With optB88-vdW//r²SCAN+rVV10, we obtain for tetrakis(dimethylamido)hafnium adsorbed on a full inhibitor layer of benzotriazole (bound by benzotriazole → C6H5N3*; 2.0 per nm²), less one molecule per cell, on clean W(110) surface (1.48 nm² periodic slab model) (remark: not checked against measurements) a molecular ΔE_ads (negative for binding) of -1.83 eV.